Computed values

intermetallic CaLaZnIn [F$\bar{4}$3m, no. 216]
functional: MS-PBEl
formation energy: -0.43 eV per atom